Simulation summary

We ran RPBE on rescaled rev-vdW-DF2 geometries on subsurface interstitial C under the Ti(0001) surface (1.9 C atoms/nm², most stable site 2.15 to 4.3 Å deep) (remark: the same calculation in rev-vdW-DF2 missed its lab check on pure metals; magnetic, but relaxed without spin) and found that its absorption energy (C taken from gaseous CH4 minus 2 H2, negative if exothermic) is -0.31 eV and its energy relative to C on the surface is -1.13 eV.

We ran RPBE on rescaled rev-vdW-DF2 geometries on subsurface Cl interstitial at the Si-terminated TaSi2(10-12) surface (Cl areal density 1.0 nm⁻², energetically preferred site in the top 2.15 Å of the solid) (remark: the same calculation in rev-vdW-DF2 missed its lab check on pure metals; a host atom moved far off its site; metastable, as a structure with a displaced host atom lies over 1 eV lower) and found that its absorption energy (Cl taken from gaseous HCl minus ½ H2, negative if exothermic) is 5.90 eV.

When an interstitial O atom in the subsurface layers of the Al/Ru-terminated RuAl(110) slab (1.3 O/nm², most stable site at a depth of 2.15–4.3 Å) is calculated with r2SCAN+rVV10 on rescaled rev-vdW-DF2 geometries (remark: the same calculation in rev-vdW-DF2 missed its lab check on pure metals; the slab may have a lower magnetic state), the absorption energy (O taken from gaseous H2O minus H2, negative if exothermic) is 1.28 eV and the energy relative to O on the surface is 2.15 eV.

When subsurface O interstitial at the Si-terminated ZrSi2(021) surface (cell axes with c < a < b, O density 1.6 nm⁻², best site from 0 to 2.58 Å into the slab) is calculated with RPBE on rescaled rev-vdW-DF2 geometries (remark: the same calculation in rev-vdW-DF2 missed its lab check on pure metals), the absorption energy (O taken from gaseous H2O minus H2, negative if exothermic) is 0.82 eV and the energy relative to O on the surface is 1.90 eV.

We ran BEEF-vdW on rescaled rev-vdW-DF2 geometries on O in a subsurface interstitial site below the Si-terminated (10-11) face of MoSi2 in its hexagonal form (1.4 O/nm², most stable site at a depth of 2.15–4.3 Å) (remark: the same calculation in rev-vdW-DF2 missed its lab check on pure metals) and found that its absorption energy (O taken from gaseous H2O minus H2, negative if exothermic) is 2.53 eV and its energy relative to O on the surface is 3.54 eV.

When subsurface interstitial N under the Al-terminated γ-TiAl(110) surface (indices of the four-atom cell, 1.5 N atoms/nm², most stable site up to 2.15 Å deep) is calculated with RPBE on rescaled rev-vdW-DF2 geometries (remark: the same calculation in rev-vdW-DF2 missed its lab check on pure metals), the absorption energy (N taken from gaseous NH3 minus 3/2 H2, negative if exothermic) is -0.87 eV and the energy relative to N on the surface is -0.14 eV.

When interstitial C in the Mo(111) subsurface (C areal density 1.9 nm⁻², energetically preferred site in the top 2.15 Å of the solid) is calculated with RPBE on rescaled rev-vdW-DF2 geometries (remark: the same calculation in rev-vdW-DF2 missed its lab check on pure metals), the absorption energy (C taken from gaseous CH4 minus 2 H2, negative if exothermic) is 2.38 eV and the energy relative to C on the surface is 0.88 eV.

We ran rev-vdW-DF2 on an interstitial N atom in the subsurface layers of the Co/Si-terminated CoSi(100) slab (1.3 N/nm², most stable site at a depth of 2.15–4.3 Å) (remark: this method missed its lab check on pure metals; the clean slab may be magnetic) and found that its absorption energy (N taken from gaseous NH3 minus 3/2 H2, negative if exothermic) is 2.99 eV.

When subsurface P interstitial in Si/Ti-terminated C54-TiSi2(131) (axes a < b < c, 1.4 P atoms/nm², most stable site 2.15–4.3 Å below the surface) is calculated with r2SCAN+rVV10 on rescaled rev-vdW-DF2 geometries (remark: the same calculation in rev-vdW-DF2 missed its lab check on pure metals; metastable, as a structure with a displaced host atom lies over 1 eV lower), the absorption energy (P taken from gaseous PH3 minus 3/2 H2, negative if exothermic) is 2.64 eV and the energy relative to P on the surface is 4.39 eV.

We ran rev-vdW-DF2 on an interstitial N atom in the subsurface layers of the Al/Rh-terminated RhAl(110) slab (1.3 N/nm², most stable site at a depth of 2.15–4.3 Å) (remark: this method missed its lab check on pure metals) and found that its absorption energy (N taken from gaseous NH3 minus 3/2 H2, negative if exothermic) is 3.36 eV and its energy relative to N on the surface is 2.29 eV.

We ran BEEF-vdW on rescaled rev-vdW-DF2 geometries on subsurface interstitial B under the ferromagnetic Ni(100) surface (1.8 B atoms/nm², most stable site up to 2.15 Å deep) (remark: the same calculation in rev-vdW-DF2 missed its lab check on pure metals; a host atom moved far off its site) and found that its absorption energy (B taken from gaseous BH3 minus 3/2 H2, negative if exothermic) is -1.22 eV and its energy relative to B on the surface is 0.23 eV.

When subsurface interstitial F under the Si-terminated IrSi(011) surface (axes b < a < c, 1.3 F atoms/nm², most stable site 2.15 to 4.3 Å deep) is calculated with BEEF-vdW on rescaled rev-vdW-DF2 geometries (remark: the same calculation in rev-vdW-DF2 missed its lab check on pure metals; a whole plane shifted sideways, so it may depend on the slab's size), the absorption energy (F taken from gaseous HF minus ½ H2, negative if exothermic) is 3.10 eV and the energy relative to F on the surface is 4.76 eV.